DFT results

Al5Ti3 (P4/mmm) / r2SCAN / imaginary part of the interband dielectric function at 0.5 eV 61 / imaginary part of the interband dielectric function at 0.75 eV 57 / imaginary part of the interband dielectric function at 1 eV 38 / imaginary part of the interband dielectric function at 1.25 eV 31 / imaginary part of the interband dielectric function at 1.5 eV 26 / imaginary part of the interband dielectric function at 2 eV 21
AtLiO3 (P63) / r2SCAN shifted to the HSE06 gap / real part of the refractive index at 589 nm with the electric field perpendicular to c 2.36 / nc(589 nm) 2.18
Cl4InMnRb (P21/m) / r2SCAN+U+rVV10 shifted to the HSE06 gap / refractive index at 589 nm at 40° to the c axis 1.89 / refractive index n along [010] at λ = 589 nm 1.92 / n(589 nm) at 15° from the a axis 1.95
C24H22N4O6 (P-1) / r2SCAN+rVV10 / ratio of bulk modulus to shear modulus 2.32 / longitudinal wave velocity 4.17 km/s / S-wave velocity VS 2.18 km/s / average sound speed v_avg 2.44 km/s / θD 350 K / κ_min 1.1 W m-1 K-1
Ba2GeInPd6 (C2/m) / r2SCAN (remark: metallic, and in good metals electrons carry most of the heat) / ratio of bulk modulus to shear modulus 2.81 / longitudinal wave velocity 3.65 km/s / S-wave velocity VS 1.79 km/s / average sound speed v_avg 2.01 km/s / θD 211 K / κ_min 0.50 W m-1 K-1
Hf2ZrGaN (Cmcm) / r2SCAN / g(EF) 0.49 per eV per atom
Y3IrO (Cmcm) / r2SCAN / calculated Eg^SOC 0.00 eV
Hf3ScTi2 (P-62m) / r2SCAN / plasma frequency 2.55 eV / Fermi velocity vF (rms) 2.98 ×10⁵ m/s / product of electrical resistivity ρ and carrier mean free path λ 24.2 ×10⁻¹⁶ Ω m² / lowest free-carrier plasma energy 2.19 eV / largest intraband plasma frequency 2.72 eV / product of bulk resistivity and mean free path (ρ0λ) along the optimal axis 22.5 ×10⁻¹⁶ Ω m²
CsF6MgU (Imma) / r2SCAN+U / total magnetic moment per atom 0.0 μB per atom
C12H15N5O8 (P-1) / r2SCAN+rVV10 / average volume per atom 9 A^3/atom
Ge2Pd2Th (I4/mmm) / r2SCAN / electron occupation of the 6d subshell per thorium atom 2.7 / occupied Th 6d band centre relative to EF -2.65 eV / electron occupation of the 5f subshell per thorium atom 0.5 / occupied Th 5f band centre relative to EF -2.02 eV / electron occupation of the 4d subshell per palladium atom 9.2 / occupied Pd 4d band centre relative to EF -3.55 eV
FeGa2MnRh4 (P4/mmm) / r2SCAN / Bader volume averaged over Mn sites 10.0 Å3 / Bader volume averaged over Fe sites 10.0 Å3 / Bader volume averaged over Rh sites 16.5 Å3 / Bader volume averaged over Ga sites 11.2 Å3
Pt3Ga2Sb (Cmcm) / r2SCAN / unscreened Drude plasma energy 5.56 eV / smallest principal value of unscreened ħω_p 5.07 eV / energy of the lowest plasmon mode 16.77 eV / localized surface plasmon resonance quality factor −ε1/ε2 at 633 nm 0.64 / opaque-surface solar absorptance α_sol 35 % / daylight transmittance of a 10 nm film 34 %
Ca3Zn2 (Immm) / r2SCAN / ΔHf -0.2 eV/atom
HgSe (Pnma) / r2SCAN+rVV10 / calculated smallest same-k valence-to-conduction gap with SOC 0.39 eV; vs experimental value: HgSe (F-43m): band gap 0.0 eV (zero-gap material)
CeFeRhSi2 (I-4m2) / r2SCAN / average volume per atom 16 A^3/atom
Hf2Ni2Rh4C (I4/mmm) / r2SCAN / average volume per atom 13 A^3/atom
La2O6S (C2/c) / r2SCAN / ΔHf -3.0 eV/atom
Au2In2Sr (P4/nmm) / r2SCAN / optical reflectivity R at 450 nm 64 % / optical reflectivity R at 550 nm 71 % / optical reflectivity R at 633 nm 73 % / optical reflectivity R at 650 nm 73 %
C5H3CdN5O2 (P21/c) / r2SCAN+rVV10 shifted to the HSE06 gap / direct absorption edge (α = 1 μm⁻¹) 3.56 eV / calculated excess of the optical onset over the energy gap 0.07 eV / direct absorption edge (α = 10 μm⁻¹) 4.71 eV / α at 589 nm (direct transitions only) 0.00 per μm / ideal PCE at 0.5 μm absorber thickness (direct transitions only) 1.0 %
Ba2Mg15Zn2 (R-3m) / r2SCAN / volume-specific absorption cross-section σ_abs/V of a small sphere in H₂O (400–700 nm) 12 μm²/μm³ / volume-specific absorption cross-section σ_abs/V of a small sphere in H₂O (700–1350 nm) 2.9 μm²/μm³
BaCuZn2 (Cmcm) / r2SCAN / Cu–Zn nearest-neighbor distance 2.51 Å / Ba–Cu nearest-neighbor distance 3.16 Å
AlGa2Ti (I-4m2) / r2SCAN / Bader volume averaged over Ti sites 11.3 Å3 / Bader volume averaged over Ga sites 19.1 Å3 / Bader volume averaged over Al sites 12.4 Å3
Cl8Fe2Rh (Cm) / r2SCAN+U+rVV10 shifted to the HSE06 gap / refractive index for 589 nm light polarised at an angle of 8° to the b-axis 2.22 / n(589 nm) at 13° from the a axis 2.38 / refractive index at 589 nm at 12° to the c axis 2.73